| compound | case | functional | remark | result |
|---|---|---|---|---|
| Fm-3m ZrC(100) on P42/mnm IrO2(100) | - | r2SCAN+rVV10 | - | separation work 2.38 J m⁻²; minimum distance across the interface d_min 1.48 Å; contact potential difference -2.14 eV |
| diruthenium phosphide in contact with β-Ga2O3 (100) | - | r2SCAN meta-GGA | - | interface energy per unit area 1.88 J m⁻² |
| P4/nmm LaOCl(001) on Pm-3m NiAl(110) | - | r2SCAN+rVV10 | an idealized interface; this method failed its lab check | inverse interface capacitance (electronic and ionic response) 2.9 m²/F; relaxed-ion equivalent oxide thickness change ΔEOT 1.0 Å |
| ditantalum boride in contact with cadmium sulfide (0001) | - | r2SCAN meta-GGA | - | interface energy per unit area 0.72 J m⁻² |
| bismuth tetratitanate (201)/dysprosium chloride (001) heterostructure | - | r2SCAN+rVV10 with HSE06 band edges | 4f levels left out | VBO (Bi2Ti4O11 relative to DyCl3) 0.27 eV; CBO (Bi2Ti4O11 relative to DyCl3) -0.95 eV |
| F-43m AlP(110) on P-4m2 Si3Ge(112) [diamond structure (110)] | - | r2SCAN+rVV10 with HSE06 band edges | not checked against measurements | VBO (AlP relative to Si3Ge) -1.42 eV; CBO (AlP relative to Si3Ge) 0.02 eV |
| a-B0.7Hf0.3ON0.43/1L molybdenum disulfide interface | - | r2SCAN with hybrid band edges | a learned potential made the glass; this method failed its lab check | conduction band offset (CBO, B0.7Hf0.3ON0.43 minus MoS2) 2.677 eV; valence band offset (VBO, barrier for holes from MoS2 into B0.7Hf0.3ON0.43) 1.661 eV |
| P63/mmc Cr2AlC(0001) on P63mc BeO(11-20) | - | r2SCAN+rVV10 with HSE06 band edges | this method failed a lab check: a barrier's change between two metals on one substrate | Schottky barrier to the conduction band 4.33 eV; Schottky barrier to the valence band 5.26 eV |
| PdCoO2 in contact with gallium nitride (000-1) | - | r2SCAN with HSE06 band edges | this method failed its lab check | Schottky barrier to the conduction band -0.09 eV; Schottky barrier to the valence band 3.24 eV |
| yttrium orthosilicate (10-1) on top of rhombohedral copper aluminum oxide (01-12) | - | r2SCAN+rVV10 | - | separation work 1.25 J m⁻²; minimum distance across the interface d_min 1.88 Å; interface dipole potential -0.36 eV |
| titanium disilicide (001) (Fddd) on top of rhombohedral indium monoselenide (0001) | - | r2SCAN+rVV10 | this method failed a lab check: work of separation | separation work 0.51 J m⁻² |
| Fd-3m Ge(110) on P-4m2 InGaP2(100) [zincblende (110)], fit 3 | - | HSE06 hybrid DFT | this method missed its lab check | VBO (Ge relative to InGaP2) 0.92 eV; CBO (Ge relative to InGaP2) -0.16 eV |
| K3OI (100)/Ca4Bi2O (001) heterostructure | - | r2SCAN+rVV10 with HSE06 band edges | - | VBO (K3OI relative to Ca4Bi2O) -2.91 eV; CBO (K3OI relative to Ca4Bi2O) -1.48 eV |
| Bi3Mn on an a-Al2O3 substrate | - | r2SCAN meta-GGA | a learned potential made the glass | vacuum work function of the electrode cleaved from the insulator 4.095 eV; work of separation W_sep without relaxation 0.182 J m⁻² |
| dihafnium sulfide (0001)/arsenic triselenide (010) interface | - | r2SCAN+rVV10 with HSE06 band edges | this method failed a lab check: a barrier's change between two metals on one substrate | Schottky barrier to the conduction band 1.48 eV; Schottky barrier to the valence band 0.48 eV |
| YRh5 in contact with aluminum nitride (10-10) | - | r2SCAN with HSE06 band edges | this method failed its lab check | Schottky barrier to the conduction band 2.88 eV; Schottky barrier to the valence band 2.73 eV |
| cobalt monosilicide (100) on top of SnF3 (100) | - | r2SCAN+rVV10 | this method failed a lab check: work of separation | separation work 0.52 J m⁻² |
| cobalt disilicide (111) on top of indium germanate (010) | - | r2SCAN+rVV10 | - | minimum distance across the interface d_min 1.71 Å; interface dipole potential 0.91 eV |
| Fm-3m MgS(100) on P-6m2 InSe(0001) | - | r2SCAN+rVV10 | - | separation work 0.30 J m⁻²; minimum distance across the interface d_min 3.26 Å; interface dipole potential 0.01 eV |
| gadolinium scandate (001) on top of scandium(III) telluride (001) | - | r2SCAN+rVV10 | - | separation work 1.49 J m⁻²; minimum distance across the interface d_min 1.99 Å; interface dipole potential -1.99 eV |
| S incorporated on the Sb sublattice at the InAs-on-GaSb(001) interface | 2D concentration of 1.33×10¹⁴ atoms per cm² | HSE06 hybrid DFT | - | interfacial segregation energy relative to bulk GaSb -0.29 eV |
| Nb3Ir on diamond(110) | - | r2SCAN meta-GGA | - | interface energy per unit area 3.77 J m⁻² |
| yttrium monosilicide in contact with AlGaN2 (000-1) | - | r2SCAN with HSE06 band edges | this method failed its lab check | Schottky barrier to the conduction band 1.91 eV; Schottky barrier to the valence band 2.27 eV |
| R-3m Bi(01-12) on C2/c SrSiO3(10-1) | - | r2SCAN+rVV10 | - | minimum distance across the interface d_min 2.40 Å; interface dipole potential 0.21 eV |
| NiGe(101)/Ge(111) interface with N substituted for Ge | 2D concentration of 1.79×10¹⁴ atoms per cm² | r2SCAN meta-GGA | another sort of site lies lower; the Fermi level reaches a band edge; an idealized interface; this method failed its lab check | electron injection barrier at the contact 0.34 eV; hole barrier height 0.02 eV |
| Ir2Si in contact with silicon (110), with interfacial Sc | - | r2SCAN meta-GGA | - | interface energy per unit area -0.99 J m⁻² |
| rhodium monotelluride in contact with 6H-SiC (000-1) | - | r2SCAN meta-GGA | - | interface energy per unit area 0.49 J m⁻² |
| amorphous SiO2/largely crystalline HfO2 with an oxide layer of 75% Be and 25% Sc | - | r2SCAN meta-GGA | a learned potential made the glass | threshold voltage shift 0.051 V; change in thickness on adding the layer 1.360 Å; energy difference ΔE per cation relative to the parent oxide crystal 0.407 eV |
| P2/c YTaO4(001) on Fm-3m CdF2(110) | - | r2SCAN+rVV10 with HSE06 band edges | - | VBO (YTaO4 relative to CdF2) 2.00 eV; CBO (YTaO4 relative to CdF2) 2.41 eV |
| BaMoO3 (111) on top of trigonal germanium dioxide (10-10) | - | r2SCAN+rVV10 | - | minimum distance across the interface d_min 1.96 Å; interface dipole potential -1.36 eV |
| zirconium nitride (100)/ruthenium monosilicide (100) interface | - | r2SCAN+rVV10 with HSE06 band edges | this method failed a lab check: a barrier's change between two metals on one substrate | Schottky barrier to the conduction band 0.44 eV; Schottky barrier to the valence band 0.26 eV |
| WTeS/MoSi2N4 bilayer | - | r2SCAN+rVV10 with HSE06 band edges | this method failed a lab check: barrier for holes | VBO (MoSi2N4 relative to WTeS) 0.034 eV |